Re_2/m-HfO2(-111) (clean surface), lowest-energy structure found, unreacted with the surface
functional: r2SCAN+rVV10
remark: this method missed its lab check; rests on an intact structure that is metastable against reacting with the surface
binding energy per atom against isolated adatoms (positive if bound): 1.58 eV
energy to detach one atom as an isolated adatom: 3.16 eV
energy per atom relative to the bulk metal: 4.32 eV
binding energy per atom against free atoms (positive if bound): 3.64 eV